LaGa6Al in No. 123, neutral vacant Al site, 32-site supercell by HISS -> density of states within about 0.4 eV of the Fermi level 0.288 states/eV per atom
SrPd2AsP3 in No. 44 by PBEsol -> density of states within about 0.4 eV of the Fermi level 0.254 states/eV per atom, shear modulus (Hill average) 29.25 GPa, Young's modulus (Hill average) 79.76 GPa, highest zone-centre vibration of the computed cell 481.0 cm⁻¹, Poisson's ratio (Hill average) 0.363, longitudinal speed of sound in a polycrystal 4.935 km/s
SrY3Zn4 in No. 123, neutral vacant Y site (site 2 of 3), 32-site supercell by r²SCAN -> density of states within about 0.4 eV of the Fermi level 0.703 states/eV per atom
NbPtS3Se in No. 6 by SCAN+rVV10 -> density of states within about 0.4 eV of the Fermi level 0.422 states/eV per atom
MnZnSnSe4 in No. 74, neutral vacant Zn site, 28-site supercell by HSE06 -> density of states within about 0.4 eV of the Fermi level 0.150 states/eV per atom, spin polarisation near the Fermi level 90.81 %, net spin moment of the cell 17.95 μB, largest spin moment on one atom 4.482 μB
Co4SnSb12 in No. 204 by r²SCAN -> density of states within about 0.4 eV of the Fermi level 0.317 states/eV per atom
ScAgGa in P31m, Cu substituting for Ag (next to 3 Ga and 6 Sc), 1 in 9 by HSE06 -> density of states within about 0.4 eV of the Fermi level 0.315 states/eV per atom
B2 RuAl in Pm-3m, Sb substituting for Al, 25% Sb by HSE06 -> density of states within about 0.4 eV of the Fermi level 0.253 states/eV per atom
Nb3Cu in No. 129, neutral vacant Nb site (next to 1 Cu and 13 Nb), 32-site supercell by HISS -> density of states within about 0.4 eV of the Fermi level 0.679 states/eV per atom
BaPt3As in No. 15 by PBEsol -> density of states within about 0.4 eV of the Fermi level 0.452 states/eV per atom
Zr6RhAs2 in No. 157, neutral As-on-Zr antisite (14-fold site), 27-site supercell by HSEsol -> density of states within about 0.4 eV of the Fermi level 0.532 states/eV per atom
Pd12Au3Bi in No. 123 by TM -> density of states within about 0.4 eV of the Fermi level 1.102 states/eV per atom
Ag4GeSb3Te8 in R-3m by PBEsol -> density of states within about 0.4 eV of the Fermi level 0.312 states/eV per atom
Sr2RhPt3Si4 in No. 115 by HSE06 -> density of states within about 0.4 eV of the Fermi level 0.364 states/eV per atom
inverse Heusler Fe2CoGe by WC -> density of states within about 0.4 eV of the Fermi level 0.648 states/eV per atom, spin polarisation near the Fermi level -4.72 %, largest spin moment on one atom 2.720 μB
IrPt3Sb8 in R-3 by r²SCAN (remark: doubtful) -> density of states within about 0.4 eV of the Fermi level 0.392 states/eV per atom